Within a calculation of the electrons' pair interaction (RPA screening on LDA's bands, with Morel-Anderson retardation), Ba₂NiRh (space group R3m) is found to have a Morel–Anderson pseudopotential for 25 meV phonons of 0.13.